{"compound": "BiCo2O6", "space_group": "P-31m, No. 162", "system": "(11-20) face, 9.7 Å film", "method": "PBEsol", "net magnetization [μB per atom]": 0.25}